Simulation summary

Formula	Case	Method	Remark	Result
amorphous Si3N4 with 4.3 NH2 and 4.3 NH per nm²	MoCl5 adsorbed on a full inhibitor layer of trichloro(propyl)silane (bound by Si(nPr)Cl3 + H* → SiC3H7Cl2* + HCl; 2.6 per nm²), less one molecule per cell,, 1.16 nm² cell	r2SCAN+rVV10	not checked against measurements; one patch of a glass that a learned potential made; the slab has a lower form	molecular adsorption energy (negative if bound) -0.76 eV
pristine TiN(100)	reaction Ru(EtCp)(dmpd) → C14H19Ru* + H* (by C-H scission, on the surface's metal atoms; Ru(EtCp)(dmpd) = (2,4-dimethylpentadienyl)(ethylcyclopentadienyl)ruthenium), 1.16 nm² supercell, gas pressure 10 Pa	transition-state theory on optB88-vdW//r2SCAN+rVV10	r2SCAN+rVV10 missed its lab check on sticking probabilities; its electronic state is in doubt	Arrhenius activation energy at 250 °C, relative to the adsorbed state 1.55 eV; lg(k/s⁻¹) for the reaction starting from the adsorbed state, 250 °C -2.2; log10 of the backward rate constant (s⁻¹) at 250 °C 3.0; log10 of the reactive sticking probability at 250 °C -9.5
gas-phase dissociative ionization e⁻ + TaCl5(PMe3) → TaCl5⁺ + PMe3 + 2 e⁻	-	ωB97M-V//ωB97X-D3(BJ)	not checked against measurements	thermochemical onset at 0 K 11.71 eV
wurtzite AlN with 8.33% Mg and 8.33% Ti on the cation sublattice	(0001)-oriented film at -3% biaxial strain, single Al40Mg4Ti4N48 special quasirandom structure	PBEsol	the same calculation in r2SCAN+rVV10 missed its lab check	piezoelectric coupling coefficient kt^2 4.2 %
N_O in amorphous In-Ga-Zn-O (In:Ga:Zn = 4:1:1)	O site, d(O–In) = 2.12, 2.15, 2.17, 2.20 Å in the pristine structure	HSE06 (relaxed in HSE06)	a learned potential made the glass; not checked against measurements, and a related check on crystals missed; the RPA puts such levels lower in energy; one site in one model	transition level (1+/1-) below Ec 0.66 eV
a-In–Ga–Zn–O with cation ratio In:Ga:Zn = 10:1:1	Zn atom (bonded to 4 O at 1.91 to 2.04 Å), pristine, quenched model 4	HSE06 on r2SCAN geometries	such values missed their lab check; a learned potential made the glass; the sign means little, as η is near 1	⁶⁷Zn C_Q -17.4 MHz
bare Ru(0001)	tetrakis(dimethylamido)hafnium adsorbed on a full inhibitor layer of methoxytrimethylsilane (bound by SiMe3(OMe) → SiC4H11O* + ½ H2; 2.5 per nm²), 1.57 nm² cell	transition-state theory on optB88-vdW//r2SCAN+rVV10	not checked against measurements; with estimated vibrations	lg(k_des/s⁻¹), molecular desorption, T = 150 °C 9.8; lg(k_des/s⁻¹), molecular desorption, T = 250 °C 11.6; lg(k_des/s⁻¹), molecular desorption, T = 350 °C 12.8
Cl adatom overlayer on Al/Ir-terminated IrAl(110)	lateral cell area: 1.02 nm²	r2SCAN+rVV10//rev-vdW-DF2	not checked against measurements	average formation energy per adsorbed species at 8.8 per square nanometre, relative to Cl2 in the gas phase -1.94 eV; average formation energy per adsorbed species at 11.7 per square nanometre, relative to Cl2 in the gas phase -1.60 eV